Computed values

formula  functional  separation work [J/m²]  d_min (film–substrate) [Å]  contact potential difference [eV]
Ti₃Ge (100) deposited on Cu (100), fit 2  r²SCAN+rVV10  3.23  2.41  -0.743